{"compound": "low-cristobalite SiO2(101) (single-silanol coverage: 4.9 nm⁻²)", "system": "band of the rock of CH3 bonded to Si (the 3rd highest in wavenumber of 3 such; one mode per cell) at the reacting site before the step O-SiMe3* + GaMe3 → O-GaMe2* + SiMe4 (earlier: SiMe3(NMe2) binds at O-H and loses NMe2 as HNMe2), 1.6 nm² cell", "method": "DFT (PBEsol)", "remark": "not checked against measurements; less sure, as it couples to atoms that were held; rough, from few k-points", "infrared intensity (per cell, summed over both in-plane directions) [km/mol]": 1.4}